Computed values

r2SCAN+D3(BJ) predicts that In2Ga3N2As3 (Imm2, #44) (uniaxial ε_[100] = +1%, ε_⊥ = 0) has an energy relative to the unstrained cell of 0.984 meV/atom and a uniaxial stress, positive in tension of 1.656 GPa.

MACE-MPA-0 (machine-learned potential) gives MnCoSn2O6 (R3) (-1.2% biaxial strain in the (0001) plane) an energy relative to the unstrained cell of 3.144 meV/atom and a mean in-plane stress, positive in tension of -3.438 GPa.

DFT (PBEsol) gives MgCdTe2 (P-4m2) (+1.2% uniaxial strain along [001]) an energy relative to the unstrained cell of 0.298 meV/atom and a uniaxial stress, positive in tension of 0.264 GPa.

MEAM (force field) predicts that MoPt2-type VNi2 (uniaxial ε_[010] = -3%, ε_⊥ = 0) (remark: doubtful: it relaxed to a cell whose proportions differ from the given one's by over 8%) has an energy relative to the unstrained cell of 16.55 meV/atom and a uniaxial stress, positive in tension of -14.19 GPa.

rigid-ion Morse (force field) gives MgZnO2 (P3m1) (+3% biaxial strain in the (0001) plane, other dimensions held) an energy relative to the unstrained cell of 19.39 meV/atom and a mean in-plane stress, positive in tension of 8.130 GPa.

DFT (PBE) gives GaAlO3 (R3, #146) (biaxially strained by +2.25% in the (0001) plane) an energy relative to the unstrained cell of 14.00 meV/atom and a mean in-plane stress, positive in tension of 10.15 GPa.

PET-MAD-S 1.6 (machine-learned potential) gives CuPt-ordered Ga2PAs (R3m, #160) (biaxially strained by +2.25% in the (0001) plane) an energy relative to the unstrained cell of 10.56 meV/atom and a mean in-plane stress, positive in tension of 3.385 GPa.

PET-OMAD-S (machine-learned potential) predicts that Ti6ZnSn (P-6m2, #187) (biaxially strained by -0.5% in the (11-20) plane) has an energy relative to the unstrained cell of 0.654 meV/atom and a mean in-plane stress, positive in tension of -1.050 GPa.

DFT (PBEsol) predicts that TlScS2 (P63/mmc) (+2% biaxial strain in the (0001) plane) has an energy relative to the unstrained cell of 5.750 meV/atom and a mean in-plane stress, positive in tension of 2.019 GPa.

DFT-LDA gives Hg5S2Se2Te (Imm2, #44) (strained +1.5% in shear between [010] and [100]) an energy relative to the unstrained cell of 0.147 meV/atom and a shear stress of 0.115 GPa.

PBE+D3(BJ) predicts that In2PBr (Pmn21, #31) (uniaxial ε_[100] = +3%, ε_⊥ = 0) has an energy relative to the unstrained cell of 4.961 meV/atom and a uniaxial stress, positive in tension of 1.721 GPa.

DFT (PBE) gives a sheet of Sb4Se3Te3 (+3% biaxial strain in its plane) an energy relative to the unstrained cell of 12.53 meV/atom and a mean in-plane stress, positive in tension of 2.126 N/m.

SevenNet-l3i5 (machine-learned potential) gives SnGeSi2O8 (Imm2, #44) (biaxially strained by +1.2% in the (100) plane) an energy relative to the unstrained cell of 4.864 meV/atom and a mean in-plane stress, positive in tension of 6.651 GPa.

PET-OMat-S (machine-learned potential) predicts that Pt4Bi7Sb (R3, #146) (biaxially strained by -1.6% in the (0001) plane) has an energy relative to the unstrained cell of 4.010 meV/atom and a mean in-plane stress, positive in tension of -1.568 GPa.

r2SCAN meta-GGA gives hcp copper (biaxially strained by +2.4% in the (11-20) plane) (remark: doubtful) an energy relative to the unstrained cell of 9.852 meV/atom.

DFT (PBEsol) gives Sn2GeSi3N8 (Pm) (-3% biaxial strain in the (001) plane, other dimensions held) an energy relative to the unstrained cell of 30.02 meV/atom and a mean in-plane stress, positive in tension of -13.13 GPa.

rev-vdW-DF2 gives hydrogen (I4/mmm, #139) (uniaxial ε_[001] = +2.4%, ε_⊥ = 0) an energy relative to the unstrained cell of -0.458 meV/atom and a uniaxial stress, positive in tension of 0.029 GPa.

MACE-MPA-0+D3(BJ) (machine-learned potential) gives SnHf3O8 (P3m1) (-3% biaxial strain in the (10-10) plane) an energy relative to the unstrained cell of 0.880 meV/atom and a mean in-plane stress, positive in tension of -0.961 GPa.

PET-OMat-S (machine-learned potential) predicts that Cd3Hg3Zn2Se8 (Cmm2) (+2.4% biaxial strain in the (001) plane, other dimensions held) has an energy relative to the unstrained cell of 9.485 meV/atom and a mean in-plane stress, positive in tension of 2.104 GPa.

EAM (force field) predicts that cubic Laves phase Au2Pb (biaxially strained by +3.6% in the (110) plane) has an energy relative to the unstrained cell of 18.04 meV/atom and a mean in-plane stress, positive in tension of 3.661 GPa.

MACE-MPA-0+D3(BJ) (machine-learned potential) predicts that zirconium nitride bromide (Pmmn, #59) (biaxially strained by +1.6% in the (001) plane) has an energy relative to the unstrained cell of 5.507 meV/atom and a mean in-plane stress, positive in tension of 2.583 GPa.

Stillinger-Weber (force field) predicts that 6H-zinc monosulfide (biaxially strained by -4.5% in the (0001) plane) has an energy relative to the unstrained cell of 49.50 meV/atom and a mean in-plane stress, positive in tension of -11.81 GPa.

PBE+D3(BJ) gives MoSSe (P-6m2, #187) ((0001) in-plane biaxial strain of +1.5%, no out-of-plane cell relaxation) an energy relative to the unstrained cell of 5.927 meV/atom and a mean in-plane stress, positive in tension of 3.605 GPa.

DFT (PBEsol) predicts that Ba3BPO3 (P63/mmc, #194) (biaxially strained by -1% in the (0001) plane) has an energy relative to the unstrained cell of 2.007 meV/atom and a mean in-plane stress, positive in tension of -1.389 GPa.

DFT (PBEsol) predicts that Ta3NbC4 (Pm-3m, #221) ((001) in-plane biaxial strain of +2.4%, no out-of-plane cell relaxation) (remark: doubtful: it includes the strain energy of another functional's geometry) has an energy relative to the unstrained cell of 53.84 meV/atom.

DFT (PBE) predicts that a sheet of plumbous oxide (in-plane uniaxial ε = +3%, ⊥ shortest lattice translation) has an energy relative to the unstrained cell of -0.056 meV/atom and a uniaxial stress, positive in tension of -0.001 N/m.

EAM (force field) predicts that hcp platinum (P63/mmc, #194) ((0001) in-plane biaxial strain of +4.5%, no out-of-plane cell relaxation) has an energy relative to the unstrained cell of 99.42 meV/atom and a mean in-plane stress, positive in tension of 20.72 GPa.

PET-OMat-S (machine-learned potential) predicts that Sr2TiSnO6 (P4/m, #83) (biaxially strained by -1.5% in the (110) plane) has an energy relative to the unstrained cell of 6.139 meV/atom and a mean in-plane stress, positive in tension of -5.159 GPa.

PET-OMat-S (machine-learned potential) gives lead zirconate titanate 50/50 (P4mm, #99) (biaxially strained by -3% in the (001) plane) an energy relative to the unstrained cell of 7.787 meV/atom and a mean in-plane stress, positive in tension of -2.714 GPa.

DFT (PBE) predicts that Li2ClF (P4/mmm) (+3% uniaxial strain along [100]) has an energy relative to the unstrained cell of 2.154 meV/atom and a uniaxial stress, positive in tension of 1.974 GPa.

MACE-MPA-0+D3(BJ) (machine-learned potential) predicts that Mo2S3Te (P-6m2, #187) ((0001) in-plane biaxial strain of +2%, no out-of-plane cell relaxation) has an energy relative to the unstrained cell of 12.52 meV/atom and a mean in-plane stress, positive in tension of 4.923 GPa.

r2SCAN meta-GGA gives W2MoSi6 (C222, #21) (biaxially strained by +1.6% in the (100) plane) an energy relative to the unstrained cell of 10.83 meV/atom and a mean in-plane stress, positive in tension of 7.987 GPa.